Simulation summary

formula; space group; case; method; remark; result
amorphous InGaZnO_x (In/Ga/Zn molar ratio 1/2/1); -; O atom (bonded to 1 In, 1 Ga and 1 Zn at 1.79 to 2.11 Å), pristine structure from quench run 4; DFT (r2SCAN); "such values missed their lab check; a learned potential made the glass"; "quadrupole coupling C_Q of ¹⁷O 4.81 MHz; field-gradient asymmetry η 0.47"
intermediate in the aqueous oxidation of the Si-C bond of Si(OH)3-CH3 (a cluster model of a low-k organosilicate) by peracetic acid; -; "3 further explicit waters, etchant at 1 mol/L, multistep oxidation; at this point: adduct"; B3LYP-D4/C-PCM; -; Si-C distance (bond to the leaving group) 1.875 Å
Y4C5; #55; at the r2SCAN equilibrium geometry, lattice constants ordered c < a < b; r²SCAN + Boltzmann transport with a constant mean free path; this method missed its lab check; "ordinary weak-field Hall coefficient at 295 K (negative if electron-like) (field along a) -2.32 ×10⁻¹⁰ m³/C; ordinary weak-field Hall coefficient at 295 K (negative if electron-like) (field along b) -3.98 ×10⁻¹⁰ m³/C; ordinary weak-field Hall coefficient at 295 K (negative if electron-like) (field along c) 10.8 ×10⁻¹⁰ m³/C; ordinary weak-field Hall coefficient at 295 K (negative if electron-like) (averaged over directions) 1.51 ×10⁻¹⁰ m³/C"
gas-phase reaction TeH(OtBu) → Te + tBuOH; -; -; transition-state theory on ωB97M-V//PBE0-D3(BJ); "not checked against measurements; the products need a change of spin"; "log10 of the high-pressure rate constant in s⁻¹ (200 °C) -5.2; log10 of the high-pressure rate constant in s⁻¹ (300 °C) -2.0; log10 of the high-pressure rate constant in s⁻¹ (400 °C) 0.3"